Cs3InP2 (P-1) by r²SCAN+rVV10 → distance to the next valence band 0.02 eV
K3Ce2NpN6 (C2/m) by DFT (r2SCAN) → distance to the next valence band 0.22 eV
ordered CsK0.5Li0.5Te (Ibam) by r²SCAN+rVV10 → distance to the next valence band 0.00 eV
Lu2MgSe4 (Fd-3m) by r²SCAN+rVV10 → distance to the next valence band 0.00 eV
CaPH (P21/m) by DFT (r2SCAN) → distance to the next valence band 0.00 eV
AgSb3S5 (C2/m) by DFT (r2SCAN) → distance to the next valence band 0.18 eV
KVO2F2 (P21/m) by DFT (r2SCAN) → distance to the next valence band 0.29 eV
Y2AgP2O (C2/m) by DFT (r2SCAN) → distance to the next valence band 0.00 eV
C12H10CoKN10 (C2/c) by r²SCAN+rVV10 → distance to the next valence band 0.00 eV
C18H38N4O7 (C2) by r²SCAN+rVV10 → distance to the next valence band 0.04 eV
RbLiMgSe2 (C2/m) by r²SCAN+rVV10 → distance to the next valence band 0.00 eV
Tl2Rh2SnO6 (C2/m) by DFT (r2SCAN) → distance to the next valence band 0.02 eV
Rb2IF5 (P-1) by DFT (r2SCAN) → distance to the next valence band 0.25 eV
BaGa2(P2O7)2 (P-1) by DFT (r2SCAN) → distance to the next valence band 0.05 eV
sainfeldite (Ca5(HAsO4)2(AsO4)2·4H2O) by DFT (r2SCAN) → distance to the next valence band 0.00 eV
Cs2PbMgI6 (Fm-3m) by r²SCAN+rVV10 → distance to the next valence band 0.00 eV